Computed values

Compound  Space group  System  Functional  Remark  Result
the reaction CNH* → NH* + C* on Al/Ir-terminated IrAl(110)  -  -  optB88-vdW//rev-vdW-DF2  not checked against measurements  reaction energy E_rxn, non-interacting separate adsorbates 0.77 eV
α-alumina  -  substitutional Cd impurity at the Al site, in its lowest form at each charge  HSE06 hybrid DFT  not checked against measurements  Ω_rel at q = 0 11.0 Å³
Si0.5Ge0.5(100)-(2×1), with one H on each dimer atom  -  etch step (*Ge)(*Si)SiH2 + H(g) → (*Ge)SiH3 + *Si• (H• breaking the Si-Si back bond; once the site has reacted with 1 H2), at a site with one Si that starts bonded to H at 1.49, H at 1.49, Si at 2.35 and Ge at 2.39 Å, whose 2.35 Å bond breaks, 1.22 nm² cell  HSE06-D3(BJ)//r²SCAN+rVV10 with a ωB97M-V cluster correction  not checked against measurements; one random arrangement of the alloy  relative energy of the product (separated reactants = 0) -1.10 eV
C6H6* → cyclo[CCHCHCHCHCH]* + H* on the Ir(211) surface  -  -  harmonic transition-state theory on rev-vdW-DF2  this method missed its lab check on barriers  log10 of the forward rate constant in s⁻¹ at 200 °C 2.3; log10 of the forward rate constant in s⁻¹ at 300 °C 4.3; log10 of the forward rate constant in s⁻¹ at 400 °C 5.7; log10 of the reverse rate coefficient in s⁻¹ per surface site at 300 °C, for unit coverages of the reacting species 3.8; log10 γ at 300 °C, γ = reaction probability per gas-surface collision 0.0
CaSi  Cmcm  0.2 at.% excess Ca  r²SCAN + dilute-defect thermodynamics  this method missed its lab check on diffusion in compounds; uses lower magnetic states in which it wasn't relaxed  effective diffusion activation energy along [100] at 300 °C, Ca vacancy mechanism, sum of formation and migration energies 4.03 eV; effective diffusion activation energy E_a at 300 °C, Ca self-interstitial mechanism, a direction, sum of formation and migration energies 3.27 eV
AlN(0001) with Al on-top site coverages θ(OH) = 0.75 and θ(H2O) = 0.25  -  band of the O-H stretch of hydrogen-bonded OH2 bonded to Al (the 6th highest in wavenumber of 6 such; one mode per cell), 1.0 nm² cell  r²SCAN+rVV10  the slab has an unscreened polarization field  average bond length for the stretching mode 1.032 Å; hydrogen-bonding distance r(H···O) 1.59 Å
a free-standing (001) film of 4 cation layers cut from polar orthorhombic (Pca21) HfO2  -  polar axis c, 1×2 cell, with 1 × (O²⁻ added on the positive face and O²⁻ taken off on the negative face) per 52 Å² cell, faces named by its polarization as cut  HSE06 on r²SCAN+rVV10 geometries  not checked against measurements; the film left that phase as it relaxed, and what it became depends on the search; the k-mesh can miss a band edge  ionization potential (IP) on the positive-polarization side 8.13 eV; IP on the negative side of the polarization 7.83 eV; electron affinity (positive polarization face) 3.39 eV; EA of the negatively polarized surface 3.10 eV; computed band gap (counting any surface states) 4.74 eV
CH2N adsorbed on Al-terminated γ-TiAl(110)  -  -  r²SCAN+rVV10//rev-vdW-DF2  the same calculation in rev-vdW-DF2 missed its lab check; the slab's lower magnetic state isn't used  ΔE_form with CH4, NH3 and H2 gases as the energy reference 0.50 eV
single Y atom on a suspended 1T-PtSe2 monolayer containing a single Pt vacancy  -  -  RPBE on r²SCAN+rVV10 geometries  the same calculation in r2SCAN+rVV10 missed its lab check; the atom pulls one of the sheet's from its place; a much deeper state that heals the lattice may be missing; a lower state that displaces an atom of the sheet isn't counted  maximum binding energy over all sites, relative to the free atom (positive = bound) 7.97 eV; energy at the global minimum site vs. adatom on the pristine sheet -4.43 eV
reaction cyclo[CH(SiCl)CHCHCHCH]* → cyclo[CH(Si)CHCHCHCH]* + Cl* on Si/Ti-terminated C54-TiSi2(131) (axes a < b < c)  -  -  harmonic transition-state theory on r²SCAN+rVV10//rev-vdW-DF2  the same calculation in rev-vdW-DF2 missed its lab check on barriers; the barrier may be too low, as DFT didn't follow the whole path  log10 of the forward rate constant in s⁻¹ at 200 °C 8.1; log10 of the forward rate constant in s⁻¹ at 300 °C 8.9; log10 of the forward rate constant in s⁻¹ at 400 °C 9.5; log10 of the reverse rate coefficient in s⁻¹ per surface site at 300 °C, for unit coverages of the reacting species -1.1
reaction AlH2(Me-amd)* → AlH(Me-amd)* + H* on Al/Sc-terminated Al3Sc(111)  -  Me-amd: N,N'-dimethylacetamidinate  harmonic transition-state theory on r²SCAN+rVV10//rev-vdW-DF2  the same calculation in rev-vdW-DF2 missed its lab check on barriers; no saddle, as the path falls straight to the products  log10 of the reverse rate coefficient in s⁻¹ per surface site at 300 °C, for unit coverages of the reacting species 3.3; log10 γ at 300 °C, γ = reaction probability per gas-surface collision 0.0
reaction Al(N(CH3)2)2(EtCp)* → Al(N(CH3)2)(EtCp)* + N(CH3)2* on Al/Ni-terminated NiAl(110)  -  -  harmonic transition-state theory on RPBE//rev-vdW-DF2  -  log10 of the forward rate constant in s⁻¹ at 200 °C 7.6; log10 of the forward rate constant in s⁻¹ at 300 °C 8.6; log10 of the forward rate constant in s⁻¹ at 400 °C 9.3; log10 of the reverse rate coefficient in s⁻¹ per surface site at 300 °C, for unit coverages of the reacting species 6.3; log10 γ at 300 °C, γ = reaction probability per gas-surface collision -10.5
Hf0.5Zr0.5O2 in the polar orthorhombic Pca2_1 structure with La replacing 6.25% and Al replacing 6.25% of the cations, charge-balanced by vacancies on 3.12% of the O sites  -  stress-free, one quasi-random Hf14Zr14La2Al2O62 cell, single domain, axis 1 the long one and 3 along the polarization as counted from fluorite  DFT-LDA  not checked against measurements; the polar phase is strongly distorted  stiffness coefficient C44 54 GPa; stiffness coefficient C55 49 GPa; stiffness coefficient C66 63 GPa
gas-phase reaction SeH(OMe) → Se + MeOH  -  -  ωB97M-V//PBE0-D3(BJ)  not checked against measurements; the products need a change of spin  single-step barrier height in enthalpy at 298 K 169.4 kJ mol⁻¹; single-step Gibbs free energy barrier at 298 K and 1 bar 171 kJ mol⁻¹; single-step Gibbs free energy barrier at 500 K and 1 bar 172 kJ mol⁻¹; single-step Gibbs free energy barrier at 700 K and 1 bar 174 kJ mol⁻¹
low-density a-InGaZnO4 model with ρ = 4.75 g·cm⁻³  -  H atom (neighbours In at 1.86 Å (which has 4 O), In at 2.02 Å (5 O); nearest O at 2.77 and 2.82 Å) at an O vacancy holding one H (charge 0; as H on metal; the missing O was bonded to 2 In and 1 Ga; nearest metals Ga at 1.8 Å, In at 2.2 Å, In at 2.4 Å, Ga at 3.3 Å and Zn at 3.3 Å)  LAK on r²SCAN geometries  a learned potential made the glass; it may ionize in a larger cell; this form is never the stable one in HSE06  s-channel spin population in the atom's projector augmented-wave sphere 0.013 electrons
amorphous In-Zn oxide (In:Zn = 1:1)  -  O atom (bonded to 2 In and 2 Zn; 3.98 Å from the defect) at interstitial H (charge -1; as a hydroxyl; nearest metals In at 2.6 Å, Zn at 2.6 Å, In at 2.6 Å, Zn at 2.7 Å and In at 2.9 Å)  LAK on r²SCAN geometries  such values missed their lab check; a learned potential made the glass; it may ionize in a larger cell; metals trap two of the electrons, and in HSE06 such forms are almost never as stable as charge +1  ¹⁷O quadrupolar coupling constant C_Q 2.51 MHz